Crystal & Symmetry & System & Functional & Result \\
\hline
GeSi2O6 & C222, No. 21 & ε_biax = +0.8% in the (001) plane & rigid-ion Morse (force field) & E_strained − E_unstrained 0.774 meV per atom; mean in-plane stress (negative in compression) 1.037 GPa \\
BTe3O3F15 & P63/m, No. 176 & ε_biax = +3% in the (0001) plane & rVV10 & E_strained − E_unstrained 3.188 meV per atom; mean in-plane stress (negative in compression) 1.008 GPa \\
Ga5Al3P8 & Amm2, No. 38 & uniaxial strain ∥ [001]: -2% & SOGGA & E_strained − E_unstrained 2.275 meV per atom; σ (uniaxial, tension positive) -1.732 GPa \\
akimotoite (MgSiO3) & R-3 & -1.5% uniaxial strain along [1-100] & PET-OMAD-S (machine-learned potential) & E_strained − E_unstrained 2.309 meV per atom; σ (uniaxial, tension positive) -5.550 GPa \\